Computed values

crystal; space group; theory; remark; result
Sr3Al3TaSi2O14; P321; r2SCAN+SOC; -; Eg (r2SCAN+SOC) 5.23 eV
tetragonal MgInCrO4; P4_122, No. 91; r2SCAN+U; -; "nearest-neighbour Cr–O distance 1.99 Å; nearest-neighbour In–O distance 2.05 Å; nearest-neighbour Mg–O distance 2.07 Å"
trigonal LiGaZrCl6; P-31c, No. 163; r2SCAN+rVV10 shifted to the HSE06 gap; -; "optical absorption edge at 1 μm⁻¹ (direct transitions only) 3.31 eV; calculated blueshift of the absorption onset from the bandgap 0.35 eV; optical absorption edge at 10 μm⁻¹ (direct transitions only) 3.44 eV; optical absorption coefficient for vertical transitions at a wavelength of 589 nm 0.00 per μm; ideal solar conversion efficiency of a 0.5 micron thick PV cell without phonon-assisted absorption 2.1 %"
monoclinic La4C2N5; C2/m, No. 12; DFT-r2SCAN; -; "imaginary part of the interband dielectric function at 0.5 eV 5.4; imaginary part of the interband dielectric function at 0.75 eV 7.0; imaginary part of the interband dielectric function at 1 eV 5.9; imaginary part of the interband dielectric function at 1.25 eV 5.1; imaginary part of the interband dielectric function at 1.5 eV 6.6; imaginary part of the interband dielectric function at 2 eV 5.0"
rhombohedral Sc4AgZn2Ga; R-3m, No. 166; DFT-r2SCAN; -; "average QTAIM charge of Sc 1.47 e; average QTAIM charge of Ag -1.65 e; average QTAIM charge of Zn -1.25 e; average QTAIM charge of Ga -1.72 e"
orthorhombic Li2RuTeO6; Pnn2, No. 34; DFT-r2SCAN; -; "electron density-of-states effective mass 4.4 m₀; CB effective density of states at 300 K 2.3e+20 cm⁻³; separation between the lowest conduction band and the next one of the same spin 0.00 eV; exchange splitting between the conduction band minima of the two spin channels 1.42 eV; effective hole mass 2.5 m₀; hole DOS effective mass 3.3 m₀"
Sr2TaN3; C2/c; DFT-r2SCAN; -; "tantalum 5d occupation number per atom 3.1; centre of gravity of the occupied Ta 5d states with respect to the top of the valence band -2.71 eV; nitrogen 2p occupation number per atom 4.4; centre of gravity of the occupied N 2p states with respect to the top of the valence band -1.67 eV"
orthorhombic HfCuZn; Immm, No. 71; DFT-r2SCAN; -; "avg. Bader vol. (Hf) 14.8 Å3; avg. Bader vol. (Cu) 16.1 Å3; avg. Bader vol. (Zn) 16.0 Å3"
hexagonal Cs2KP; P6_3/mmc, No. 194; r2SCAN+rVV10; -; volume per atom 41 Å³/atom
Nb5Cu4Si4; I4/m; DFT-r2SCAN; -; maximum ρλ over the transport axes 32.0 ×10⁻¹⁶ Ω m²
orthorhombic Y5HfRh6; Immm, No. 71; DFT-r2SCAN; -; "Re(ε) at 633 nm -3.8; imaginary permittivity ε″ at 633 nm 10"
SrLaCu2Sb2; P-3m1; r2SCAN+rVV10; -; "Sr 4d contribution to N(EF) in states per eV per Sr atom 0.38; La 5d contribution to N(EF) in states per eV per La atom 1.18; La 4f contribution to N(EF) in states per eV per La atom 0.079; Cu 3d contribution to N(EF) in states per eV per Cu atom 0.040; Sb 5s contribution to N(EF) in states per eV per Sb atom 0.002; Sb 5p contribution to N(EF) in states per eV per Sb atom 0.095"
tetragonal Y5Au4Al; P4/mmm, No. 123; DFT-r2SCAN; -; "avg. Bader vol. (Y) 16.0 Å3; avg. Bader vol. (Au) 30.6 Å3; avg. Bader vol. (Al) 29.2 Å3"
cubic Sr2TiRuO6; Fm-3m, No. 225; DFT-r2SCAN; -; volume per atom 12 Å³/atom
trigonal CsMnMoCl6; P312, No. 149; r2SCAN+U+rVV10; -; "electron density-of-states effective mass 8.6 m₀; CB effective density of states at 300 K 6.4e+20 cm⁻³; separation between the lowest conduction band and the next one of the same spin 0.01 eV; exchange splitting between the conduction band minima of the two spin channels 0.28 eV; effective hole mass 13 m₀; hole DOS effective mass 8.1 m₀"
monoclinic Ca2Ga2Al; C2/m, No. 12; DFT-r2SCAN; -; "spectral width of the hyperbolic regime 0.00 eV; absorptive part ε2 of the interband dielectric function averaged from 800 to 2500 nm 24"
cubic K2HgSe; Fm-3m, No. 225; DFT-HSE06; -; calculated VBM–CBM gap 2.5 eV
trigonal LaAu2ZnAl2; P-3m1, No. 164; DFT-r2SCAN; -; E_f -0.6 eV per atom
tetragonal Cu2AuZn; P4/mmm, No. 123; DFT-r2SCAN; -; "size of the Zn NMR quadrupolar coupling CQ 3.53 MHz; position of the highest-frequency peak in the zinc NQR spectrum 1.06 MHz"
tetragonal Zr2TiIn; P4/mmm, No. 123; DFT-r2SCAN; -; net magnetic moment μ 0.0 μB per atom
rhombohedral AgCl3; R-3m, No. 166; r2SCAN+rVV10; -; "effective mass of electrons in the (001) plane 1.2 m₀; electron effective mass along c 0.21 m₀"
monoclinic C2H3ON5; P2_1/m, No. 11; r2SCAN+rVV10; -; "energy above the convex hull 226 meV atom⁻¹; atomization energy per atom 4.63 eV per atom; ρ 1.83 g/cc"
MnICl; P21/c; r2SCAN+U+rVV10; -; "m*h,∥c 1.4 m₀; mh* along b 2.6 m₀"
hexagonal Ba5Al6; P-6m2, No. 187; DFT-r2SCAN; -; E_f -0.3 eV per atom
Pd9Cu2Ag; P4/mmm; DFT-r2SCAN; metallic, and in good metals electrons carry most of the heat; "Pugh's ratio B/G 3.42; longitudinal sound velocity 4.58 km s⁻¹; transverse wave speed cT 2.10 km s⁻¹; vm 2.37 km s⁻¹; Debye temperature 289 K; minimum lattice thermal conductivity 0.82 W m-1 K-1"
orthorhombic Co5NiAl6; Cmmm, No. 65; DFT-r2SCAN; -; "stiffness coefficient c11 364 GPa; stiffness coefficient c12 44.8 GPa; stiffness coefficient c13 116 GPa; stiffness coefficient c22 363 GPa; stiffness coefficient c23 115 GPa; stiffness coefficient c33 321 GPa"
V6RhCu; Pm-3; DFT-r2SCAN; -; "lightness (L*) 86; a* (CIELAB colour) -2; b* 6; CIELAB chroma C* 6"
monoclinic Sc3Zr2TiN6; C2/m, No. 12; DFT-r2SCAN; -; volume per atom 11 Å³/atom
MgCoCm2O6; P21/c; DFT-HSE06; -; calculated VBM–CBM gap 2.5 eV
orthorhombic BaRh2Al5; Immm, No. 71; DFT-r2SCAN; metallic, and in good metals electrons carry most of the heat; "Pugh's ratio B/G 1.10; longitudinal sound velocity 4.46 km s⁻¹; transverse wave speed cT 2.86 km s⁻¹; vm 3.14 km s⁻¹; Debye temperature 345 K; minimum lattice thermal conductivity 0.77 W m-1 K-1"
trigonal RbScSnBr6; P312, No. 149; r2SCAN+rVV10; -; "effective mass of electrons in the (001) plane 37 m₀; electron effective mass along c 30 m₀"
Ca2GeSi2; C2/m; DFT-r2SCAN; -; Fermi-level density of states 0.25 per eV per atom